Simulation summary

h-boron nitride (P63/mmc, #194), C-Mg pair (C_B–Mg_B), at the measured lattice, charge +1, spin 1/2, about C1 symmetry, nucleus: N with 3 B at 1.44 to 1.45 Å, 2.41 Å from the atom with the most spin / r2SCAN on HSE06 geometries (remark: in a test radical the isotropic part was over 25% off the all-electron value) / ¹⁴N isotropic hyperfine coupling constant: 7.46 MHz / ¹⁴N anisotropic hyperfine constant b (A∥ = a + 2b): 2.38 MHz